HSE06 run on GaAs, Te(As)–As(Ga) pair, charge 0, spin 1/2, about C3v symmetry, nucleus: As with 3 As at 2.51 Å, part of the defect and with the most spin (remark: the isotropic part lacks core polarization; in a test radical the isotropic part was over 25% off the all-electron value) finished: Fermi contact hyperfine constant of ⁷⁵As = 1145 MHz, axial component T of the As-75 hyperfine tensor (A∥ = a_iso + 2T) = 125 MHz